{"compound": "RhKGeS₄", "space_group": "No. 74", "method": "r²SCAN", "calculated density [g/cc]": 3.838, "avg. NN distance rNN [Å]": 2.434, "lattice constant a [Å]": 7.433, "b [Å]": 8.367, "lattice parameter c [Å]": 9.542, "mean bond length between the K site and its 4 nearest neighbours [Å]": 2.827}
{"compound": "GaIn₂Mg₃Ba₃", "space_group": "No. 189", "method": "r²SCAN", "calculated density [g/cc]": 4.421, "avg. NN distance rNN [Å]": 3.266, "lattice constant a [Å]": 8.208, "lattice parameter c [Å]": 5.049, "mean bond length between the Ba site and its 11 nearest neighbours [Å]": 3.716}
{"compound": "K₅HF₄", "space_group": "No. 166", "method": "r²SCAN", "calculated density [g/cc]": 2.339, "avg. NN distance rNN [Å]": 2.676, "lattice constant a [Å]": 3.797, "lattice parameter c [Å]": 46.49, "mean bond length between the K site and its 6 nearest neighbours [Å]": 2.685}
{"compound": "Sn₆CSe₂", "space_group": "No. 12", "method": "GGA-PBEsol", "calculated density [g/cc]": 6.882, "avg. NN distance rNN [Å]": 2.595, "lattice constant a [Å]": 11.38, "b [Å]": 3.579, "lattice parameter c [Å]": 10.52, "β (conventional cell) [°]": 96.76}
{"compound": "Hg₃Pb₃S₄Te₂", "space_group": "No. 156", "method": "r²SCAN", "calculated density [g/cc]": 6.511, "avg. NN distance rNN [Å]": 2.719, "lattice constant a [Å]": 4.487, "lattice parameter c [Å]": 23.51, "mean bond length between the Pb site and its 4 nearest neighbours [Å]": 2.914}
{"compound": "Ga₂Sc₂YN₅", "space_group": "No. 160", "method": "r²SCAN", "calculated density [g/cc]": 5.731, "avg. NN distance rNN [Å]": 2.218, "lattice constant a [Å]": 3.196, "lattice parameter c [Å]": 38.15, "mean bond length between the Ga site and its 6 nearest neighbours [Å]": 2.187}
{"compound": "Rb2SnSeTe", "space_group": "P21/m", "method": "r²SCAN", "calculated density [g/cc]": 3.821, "avg. NN distance rNN [Å]": 3.008, "lattice constant a [Å]": 9.501, "b [Å]": 4.560, "lattice parameter c [Å]": 10.18, "β (conventional cell) [°]": 102.0}
{"compound": "TlSrO₆I", "space_group": "No. 149", "method": "HSE", "calculated density [g/cc]": 6.215, "avg. NN distance rNN [Å]": 1.991, "lattice constant a [Å]": 5.507, "lattice parameter c [Å]": 5.238, "mean bond length between the Sr site and its 6 nearest neighbours [Å]": 2.562}
{"compound": "Au2CoSn", "space_group": "F-43m", "method": "GGA-PBEsol", "calculated density [g/cc]": 14.38, "avg. NN distance rNN [Å]": 2.778, "lattice constant a [Å]": 6.415, "d_min(Au–any atom) [Å]": 2.778}
{"compound": "AuSbAs", "space_group": "P213", "method": "r²SCAN", "calculated density [g/cc]": 9.544, "avg. NN distance rNN [Å]": 2.652, "lattice constant a [Å]": 6.495, "mean bond length between the Sb site and its 4 nearest neighbours [Å]": 2.743}
{"compound": "V₂KBr₆", "space_group": "No. 162", "system": "ferromagnetic (112̄0) planes stacked antiferromagnetically", "method": "r²SCAN", "calculated density [g/cc]": 3.631, "avg. NN distance rNN [Å]": 2.663}
{"compound": "InHf₃", "space_group": "No. 194", "method": "r²SCAN", "calculated density [g/cc]": 12.52, "avg. NN distance rNN [Å]": 3.120, "lattice constant a [Å]": 6.252, "lattice parameter c [Å]": 5.096, "mean bond length between the Hf site and its 12 nearest neighbours [Å]": 3.125}
{"compound": "Sc5Ta4S", "space_group": "I4/mmm", "method": "r²SCAN", "calculated density [g/cc]": 7.761, "avg. NN distance rNN [Å]": 2.720, "lattice constant a [Å]": 3.533, "lattice parameter c [Å]": 33.63, "mean bond length between the Ta site and its 6 nearest neighbours [Å]": 2.861}
{"compound": "Al₂CoIr₂MnZr₂", "space_group": "No. 115", "method": "GGA-PBEsol", "remark": "doubtful", "calculated density [g/cc]": 10.39, "avg. NN distance rNN [Å]": 2.667, "lattice constant a [Å]": 4.363, "lattice parameter c [Å]": 6.165, "mean bond length between the Co site and its 8 nearest neighbours [Å]": 2.676}
{"compound": "CTe₂", "space_group": "No. 62", "method": "r2SCAN+D3(BJ)", "calculated density [g/cc]": 4.243, "avg. NN distance rNN [Å]": 1.906, "b [Å]": 7.155, "lattice parameter c [Å]": 6.395, "mean first-shell distance at the Te site [Å]": 1.906}
{"compound": "Nb₉S₈", "space_group": "No. 1", "method": "r²SCAN", "calculated density [g/cc]": 5.861, "avg. NN distance rNN [Å]": 2.517, "lattice constant a [Å]": 6.780, "b [Å]": 6.946, "lattice parameter c [Å]": 6.992, "mean first-shell distance at the Nb site [Å]": 2.696}
{"compound": "AlFe₄VSi₂", "space_group": "No. 160", "system": "R3m ordered phase, 25% dissimilar pairs", "method": "r²SCAN", "calculated density [g/cc]": 6.920, "avg. NN distance rNN [Å]": 2.356, "lattice constant a [Å]": 3.925, "lattice parameter c [Å]": 38.58}
{"compound": "GaInTe₂", "space_group": "No. 108", "method": "GGA-PBEsol", "calculated density [g/cc]": 6.359, "avg. NN distance rNN [Å]": 2.818, "lattice constant a [Å]": 8.304, "lattice parameter c [Å]": 6.661, "d_min(Ga–any atom) [Å]": 2.651}
{"compound": "Zr4N4BrClI2", "space_group": "Ama2", "method": "HSE06+D3", "calculated density [g/cc]": 4.710, "avg. NN distance rNN [Å]": 2.361, "lattice constant a [Å]": 7.277, "b [Å]": 8.171, "lattice parameter c [Å]": 18.74}
{"compound": "C₂₀H₈Se₂", "space_group": "No. 14", "method": "HSE06+D3", "calculated density [g/cc]": 1.987, "avg. NN distance rNN [Å]": 1.259, "lattice constant a [Å]": 9.928, "b [Å]": 4.329, "lattice parameter c [Å]": 17.60, "β (conventional cell) [°]": 116.2}
{"compound": "CaSe", "space_group": "No. 194", "method": "GGA-PBEsol", "calculated density [g/cc]": 3.841, "avg. NN distance rNN [Å]": 2.955, "lattice constant a [Å]": 4.088, "lattice parameter c [Å]": 7.113, "mean bond length between the Ca site and its 6 nearest neighbours [Å]": 2.955, "observed": "CaSe (Fm-3m): density 3.82 g/cm³"}
{"compound": "Ca₃GeO₅", "space_group": "No. 215", "system": "biaxially strained by -1.5% in the (001) plane", "method": "HSE", "calculated density [g/cc]": 3.518, "avg. NN distance rNN [Å]": 2.034, "minimum first-shell distance around O [Å]": 1.737, "maximum first-shell bond length around oxygen [Å]": 2.637, "lattice strain Δd/d0 of the (001) planes [%]": 2.135, "observed": "unstrained Ca3GeO5 (triclinic, P-1): density 3.55 g/cm³"}
{"compound": "V₂TeSe₆", "space_group": "No. 12", "method": "r2SCAN+rVV10", "calculated density [g/cc]": 5.537, "avg. NN distance rNN [Å]": 2.532, "lattice constant a [Å]": 16.44, "b [Å]": 3.565, "lattice parameter c [Å]": 7.446, "β (conventional cell) [°]": 104.8}
{"compound": "Mg₂Cd₄SeTe₅", "space_group": "No. 8", "method": "r²SCAN", "calculated density [g/cc]": 5.023, "avg. NN distance rNN [Å]": 2.757, "lattice constant a [Å]": 15.11, "b [Å]": 4.566, "lattice parameter c [Å]": 12.86, "β (conventional cell) [°]": 115.1}
{"compound": "Al₄ZrTa", "space_group": "No. 216", "method": "r²SCAN", "calculated density [g/cc]": 6.383, "avg. NN distance rNN [Å]": 2.743, "lattice constant a [Å]": 7.341, "mean bond length between the Ta site and its 16 nearest neighbours [Å]": 3.077}
{"compound": "Ge₂H₆Cl₅SeTa", "space_group": "No. 36", "method": "HSE06+D3", "calculated density [g/cc]": 3.022, "avg. NN distance rNN [Å]": 1.895, "lattice constant a [Å]": 8.536, "b [Å]": 13.34, "lattice parameter c [Å]": 11.36, "mean bond length between the Ge site and its 3 nearest neighbours [Å]": 1.515}
{"compound": "InPt₃", "space_group": "No. 139", "method": "r²SCAN", "calculated density [g/cc]": 17.83, "avg. NN distance rNN [Å]": 2.828, "lattice constant a [Å]": 4.080, "lattice parameter c [Å]": 7.833, "mean bond length between the Pt site and its 12 nearest neighbours [Å]": 2.847, "observed": "InPt3 (yixunite, Pm-3m): density 18.33 g/cm³ (given as specific gravity)"}
{"compound": "ZrAl₂ZnN₄", "space_group": "No. 6", "method": "r²SCAN", "calculated density [g/cc]": 4.611, "avg. NN distance rNN [Å]": 1.922, "lattice constant a [Å]": 5.313, "b [Å]": 3.280, "lattice parameter c [Å]": 5.510, "β (conventional cell) [°]": 90.47}
{"compound": "Ni₂HfAs₂", "space_group": "No. 139", "method": "r²SCAN", "calculated density [g/cc]": 10.01, "avg. NN distance rNN [Å]": 2.443, "lattice constant a [Å]": 3.632, "lattice parameter c [Å]": 11.22, "mean bond length between the Hf site and its 16 nearest neighbours [Å]": 3.120}
{"compound": "Pd₃Co₇Fe₂", "space_group": "No. 8", "method": "GGA-PBEsol", "calculated density [g/cc]": 9.929, "avg. NN distance rNN [Å]": 2.441, "lattice constant a [Å]": 13.21, "b [Å]": 2.586, "lattice parameter c [Å]": 8.261, "β (conventional cell) [°]": 90.08}
{"compound": "FeScSrBaO₆", "space_group": "No. 216", "method": "GGA-PBEsol", "calculated density [g/cc]": 5.756, "avg. NN distance rNN [Å]": 2.065, "lattice constant a [Å]": 7.866, "mean bond length between the Sc site and its 6 nearest neighbours [Å]": 2.074}
{"compound": "CaB6", "space_group": "Pm-3m", "method": "r²SCAN", "calculated density [g/cc]": 2.457, "avg. NN distance rNN [Å]": 1.867, "lattice constant a [Å]": 4.139, "mean bond length between the Ca site and its 24 nearest neighbours [Å]": 3.044, "observed": "density 2.49 g/cm³ (298 K), a = 4.15 Å (CaB6 type (D21))"}